Calculated properties

RPBE run on cubic Ni (nickel) in Fm-3m, S(i) defect, FM state, most stable position, S 6-fold coordinated to Ni finished: shortest S-Ni distance = 2.04 Å, distance of S from the nearest ideal Ni site = 1.78 Å